Computed values

When interstitial F in zinc-blende GeSi in F-43m is calculated with DFT-HSE06, the shortest F–Si bond length, q = +1 is 1.70 Å and the shortest F–Si bond length, q = -1 is 1.89 Å.